DFT results

| Crystal | Symmetry | System | Functional | Typical Sb–Sb NN distance [Å] | Typical interatomic distance from antimony to the closest molybdenum atom [Å] | Typical Mo–Mo NN distance [Å] |
|---|---|---|---|---|---|---|
| Mo | Im-3m | randomly placed Sb atoms on Mo sites, 3.0 per 100 lattice sites | PBEsol | 5.30 | 2.76 | 2.68 |